According to r²SCAN, SrNi2Si3 (Cmcm) has an interband ε2 at 3 eV of 13 and an interband ε2 at 5 eV of 11.
At the r²SCAN level, La3Ni2Pd2Si4 (Immm) shows an interband ε2 at 0.5 eV of 75, an interband ε2 at 0.75 eV of 36, an interband ε2 at 1 eV of 28, an interband ε2 at 1.25 eV of 21, an interband ε2 at 1.5 eV of 16 and an interband ε2 at 2 eV of 10.
According to r²SCAN, V6AuSn (Pm-3) has an interband ε2 at 0.5 eV of 65, an interband ε2 at 0.75 eV of 50, an interband ε2 at 1 eV of 38, an interband ε2 at 1.25 eV of 40, an interband ε2 at 1.5 eV of 37 and an interband ε2 at 2 eV of 27.
At the r²SCAN level, FePdAu2 (P4/mmm) shows an interband ε2 at 0.5 eV of 46, an interband ε2 at 0.75 eV of 52, an interband ε2 at 1 eV of 43, an interband ε2 at 1.25 eV of 30, an interband ε2 at 1.5 eV of 22 and an interband ε2 at 2 eV of 18.
At the r²SCAN level, PrIrGe (Pnma) shows an interband ε2 at 3 eV of 17 and an interband ε2 at 5 eV of 11.
At the r²SCAN level, Sr2Mg4Zn3Al (P-4m2) shows an interband ε2 at 0.5 eV of 59, an interband ε2 at 0.75 eV of 40, an interband ε2 at 1 eV of 28, an interband ε2 at 1.25 eV of 22, an interband ε2 at 1.5 eV of 12 and an interband ε2 at 2 eV of 7.4.
According to r²SCAN, Sr5Pt2Au (I4/mcm) has an interband ε2 at 0.5 eV of 48, an interband ε2 at 0.75 eV of 28, an interband ε2 at 1 eV of 23, an interband ε2 at 1.25 eV of 21, an interband ε2 at 1.5 eV of 17 and an interband ε2 at 2 eV of 11.
At the r²SCAN level, Zr3Pd4Cu2 (C2/m) shows an interband ε2 at 3 eV of 16 and an interband ε2 at 5 eV of 13.
At the r²SCAN level, Co3ZnAl4 (P4/mmm) shows an interband ε2 at 0.5 eV of 54, an interband ε2 at 0.75 eV of 38, an interband ε2 at 1 eV of 36, an interband ε2 at 1.25 eV of 37, an interband ε2 at 1.5 eV of 27 and an interband ε2 at 2 eV of 20.
At the r²SCAN level, ScZr4Ru (C2/m) shows an interband ε2 at 3 eV of 18 and an interband ε2 at 5 eV of 8.7.
According to r²SCAN, MoCu4 (I4/mmm) has an interband ε2 at 3 eV of 16 and an interband ε2 at 5 eV of 7.2.
According to r²SCAN, Sc4PdGe3 (Pmm2) has an interband ε2 at 3 eV of 12 and an interband ε2 at 5 eV of 9.7.
According to r²SCAN, RuRhGaSi (F-43m) has an interband ε2 at 3 eV of 15 and an interband ε2 at 5 eV of 6.3.
According to r²SCAN, YbMn2Ge2 (I4/mmm) has an interband ε2 at 3 eV of 13 and an interband ε2 at 5 eV of 8.8.
According to r²SCAN, Ba2PtAu2 (C2/m) has an interband ε2 at 3 eV of 9.1 and an interband ε2 at 5 eV of 4.9.
At the r²SCAN level, MgGa2Al3 (C2/m) shows an interband ε2 at 0.5 eV of 216, an interband ε2 at 0.75 eV of 109, an interband ε2 at 1 eV of 76, an interband ε2 at 1.25 eV of 64, an interband ε2 at 1.5 eV of 53 and an interband ε2 at 2 eV of 25.
At the r²SCAN level, ScCuAl4 (Cmcm) shows an interband ε2 at 3 eV of 20 and an interband ε2 at 5 eV of 7.3.
At the r²SCAN level, Na4Si23 (Pm-3n) shows an interband ε2 at 0.5 eV of 40, an interband ε2 at 0.75 eV of 18, an interband ε2 at 1 eV of 9.9, an interband ε2 at 1.25 eV of 4.0, an interband ε2 at 1.5 eV of 3.0 and an interband ε2 at 2 eV of 1.8.
According to r²SCAN, SrPt2ZnGa2 (P-3m1) has an interband ε2 at 0.5 eV of 39, an interband ε2 at 0.75 eV of 22, an interband ε2 at 1 eV of 15, an interband ε2 at 1.25 eV of 8.2, an interband ε2 at 1.5 eV of 6.4 and an interband ε2 at 2 eV of 7.6.
According to r²SCAN, Pt8In2Bi (P4/mmm) has an interband ε2 at 0.5 eV of 28, an interband ε2 at 0.75 eV of 37, an interband ε2 at 1 eV of 65, an interband ε2 at 1.25 eV of 65, an interband ε2 at 1.5 eV of 45 and an interband ε2 at 2 eV of 33.
According to r²SCAN, LaPd2In3 (P6/mmm) has an interband ε2 at 3 eV of 12 and an interband ε2 at 5 eV of 8.2.
According to r²SCAN+rVV10, CsCl-type thulium antimonide has an interband ε2 at 0.5 eV of 93, an interband ε2 at 0.75 eV of 44, an interband ε2 at 1 eV of 18, an interband ε2 at 1.25 eV of 9.1, an interband ε2 at 1.5 eV of 6.4 and an interband ε2 at 2 eV of 5.2.
According to r²SCAN, PtSbP (P21/c) has an interband ε2 at 3 eV of 24 and an interband ε2 at 5 eV of 10.
According to r²SCAN, HfCu2Ag (Fm-3m) has an interband ε2 at 3 eV of 12 and an interband ε2 at 5 eV of 8.3.
At the r²SCAN+rVV10 level, La6P3OS2 (C2/m) shows an interband ε2 at 0.5 eV of 23, an interband ε2 at 0.75 eV of 5.5, an interband ε2 at 1 eV of 2.1, an interband ε2 at 1.25 eV of 1.2, an interband ε2 at 1.5 eV of 0.80 and an interband ε2 at 2 eV of 1.0.
According to r²SCAN, MgRh2Al (Fm-3m) has an interband ε2 at 0.5 eV of 16, an interband ε2 at 0.75 eV of 17, an interband ε2 at 1 eV of 17, an interband ε2 at 1.25 eV of 15, an interband ε2 at 1.5 eV of 14 and an interband ε2 at 2 eV of 15.
According to r²SCAN, ScTa4Mn5 (P4/mmm) has an interband ε2 at 3 eV of 22 and an interband ε2 at 5 eV of 14.
According to r²SCAN, La5Ga2 (Ibam) has an interband ε2 at 0.5 eV of 91, an interband ε2 at 0.75 eV of 56, an interband ε2 at 1 eV of 46, an interband ε2 at 1.25 eV of 37, an interband ε2 at 1.5 eV of 33 and an interband ε2 at 2 eV of 26.
At the r²SCAN level, Ba3Au2 (R-3c) shows an interband ε2 at 0.5 eV of 35, an interband ε2 at 0.75 eV of 27, an interband ε2 at 1 eV of 29, an interband ε2 at 1.25 eV of 24, an interband ε2 at 1.5 eV of 18 and an interband ε2 at 2 eV of 6.3.
According to r²SCAN, In3Ga (Fm-3m) has an interband ε2 at 0.5 eV of 82, an interband ε2 at 0.75 eV of 39, an interband ε2 at 1 eV of 67, an interband ε2 at 1.25 eV of 68, an interband ε2 at 1.5 eV of 34 and an interband ε2 at 2 eV of 11.
According to r²SCAN, BaLaCu2Si2 (P-3m1) has an interband ε2 at 3 eV of 8.8 and an interband ε2 at 5 eV of 7.0.
At the r²SCAN+rVV10 level, Y6Bi5Sb (C2/m) shows an interband ε2 at 0.5 eV of 4.9, an interband ε2 at 0.75 eV of 0.90, an interband ε2 at 1 eV of 7.9, an interband ε2 at 1.25 eV of 16, an interband ε2 at 1.5 eV of 14 and an interband ε2 at 2 eV of 13.